DFT results

Compound & Symmetry & System & Method & Remark & Result \\
\hline
hexagonal Al₂Pt₃Sr & P6/mmm & r2SCAN structure & r²SCAN + Boltzmann transport with a constant relaxation time & this method missed its lab check on Hall coefficients for a constant mean free path; so anisotropic that a polycrystal's value can lie far from the mean & ordinary weak-field Hall coefficient at 295 K (negative if electron-like) (field along a) 0.886 ×10⁻¹⁰ m³/C; ordinary weak-field Hall coefficient at 295 K (negative if electron-like) (field along c) -3.46 ×10⁻¹⁰ m³/C; ordinary weak-field Hall coefficient at 295 K (negative if electron-like) (averaged over directions) -0.563 ×10⁻¹⁰ m³/C \\
amorphous InGaZnO4 of low density (5.24 g/cm³) & - & O atom (bonded to 2 In, 1 Ga and 1 Zn; 3.83 Å from the defect) at an O vacancy (charge +2; the missing O was bonded to 1 In, 1 Ga and 1 Zn; nearest metals In at 2.6 Å, Zn at 2.9 Å and Zn at 3.4 Å) & r2SCAN meta-GGA & not checked against measurements; a learned potential made the glass; includes a lasting rearrangement of the glass; without the cell's charged background, about 0.2 eV higher per unit of positive charge; with the core hole its sign may differ & initial-state O 1s binding-energy shift (relative to its element's mean in the defect-free film) 0.34 eV; initial-state O 1s binding-energy shift (relative to the same atom without the defect) 0.13 eV \\
Si₃Ge (space group P-4m2) in which Sn replaces 6.25% of the Ge atoms (7.5×10²⁰ cm⁻³) & - & ordered alloy, periodic array of neutral dopants, at the undoped r2SCAN lattice, no spin-orbit coupling & HSE06 on r²SCAN geometries & not checked against measurements & energy of the conduction valley at 0.33 of the way from Γ to Z relative to the band edge (undoped host) 0.179 eV; change on doping in the energy of the conduction valley at 0.33 of the way from Γ to Z relative to the band edge 0.007 eV \\
hexagonal Ti₅Si₃ (pentatitanium trisilicide) & P6₃/mcm & Si randomly substituted for Ti, 6.2 per 100 lattice sites, or 10% of the Ti sites, atoms at rest, averaged over directions & LDA + Kubo-Greenwood on PBEsol geometries & not checked against measurements; may be somewhat high, as the method gives the perfect crystal a resistivity too; the host has few or slow carriers, so it may be off severalfold & residual resistivity 178 μΩ cm; residual resistivity per defect concentration 28 μΩ cm per % of sites \\
one Cr atom on free-standing pristine monolayer InSe & - & - & RPBE on r²SCAN+rVV10 geometries & the same calculation in r2SCAN+rVV10 missed its lab check; the top is a crossing of two electronic states & energy relative to the free atom (at the transition state for passing through) -0.30 eV \\
amorphous In-Ga-Zn oxide (In:Ga:Zn = 10:1:1) & - & O atom (bonded to 3 In and 1 Zn; 3.35 Å from the defect) at an O vacancy holding one H (charge +1; as H on metal; the missing O was bonded to 3 In and 1 Zn; nearest metals In at 2.1 Å, In at 2.2 Å, Zn at 2.4 Å, In at 2.8 Å and In at 3.4 Å) & r2SCAN meta-GGA & such values missed their lab check; a learned potential made the glass & quadrupole coupling C_Q of ¹⁷O 2.41 MHz; field-gradient asymmetry η 0.45 \\
amorphous SiO₂ surface with an OH density of 4.1 nm⁻² & - & etch step (*O)2SiF2 + HCl(g) → (*O)SiClF2 + *OH (HCl breaking the Si-O back bond; once the site has reacted with 1 HF), at a site where one Si atom starts bonded to F at 1.57, F at 1.58, O at 1.59, O at 1.61 Å, 1.45 nm² cell & transition-state theory on RPBE//r²SCAN+rVV10 & r2SCAN+rVV10 missed its lab check on barriers; one patch of a glass that a learned potential made; one site of one small amorphous model; the surface is metastable, as it has a lower form & log10 of the rate of crossing the barrier in s⁻¹ (from the gas at 1 Torr, per free site, 25 °C) -21.0; log10 of the rate of crossing the barrier in s⁻¹ (from the gas at 1 Torr, per free site, 250 °C) -11.0; log10 of the rate of crossing the barrier in s⁻¹ (from the gas at 1 Torr, per free site, 600 °C) -5.6 \\
Sr-substituted polar orthorhombic Hf₀.₅Zr₀.₅O₂ with Sr on 3.12% of cation sites and 1.56% of the O sites vacant to compensate it & - & (001) film at +2% biaxial strain, one quasi-random Zr16Hf15SrO63 cell & r²SCAN+rVV10 & not checked against measurements & mean static permittivity (at fixed strain) 25.7; static permittivity normal to the film (at fixed strain) 26.9; mean optical permittivity 4.83; static permittivity along the long axis a (at fixed strain) 21.7; static permittivity along b (at fixed strain) 28.5; static permittivity along the polar axis c (at fixed strain) 26.9 \\
[HfCl₃(OH)₂(H₂O)]⁻ anion in water & - & octahedral, singlet & B3LYP-D4/C-PCM with no outer waters & - & highest harmonic wavenumber 3853 cm-1 \\
RhAl & Pm-3m & B trapped at a vacancy of Rh & r2SCAN meta-GGA & not checked against measurements & log10 of the vacancies per host atom needed to trap half of the B (100 °C) -20.7; log10 of the vacancies per host atom needed to trap half of the B (400 °C) -11.9; log10 of the vacancies per host atom needed to trap half of the B (800 °C) -7.9 \\
gas-phase dissociation WO2(NEtMe)2⁻ → WO(NEtMe)2⁻ + O & - & - & ωB97M-V//ωB97X-D3(BJ) & not checked against measurements & dissociation energy at 0 K 7.33 eV \\
the gas-phase dissociative ionization e⁻ + Fe(OH) → Fe + OH⁺ + 2 e⁻ & - & - & PBE0-D3(BJ)//ωB97X-D3(BJ) & not checked against measurements; a ground state's spin is unsure & thermochemical threshold energy at 0 K 16.46 eV \\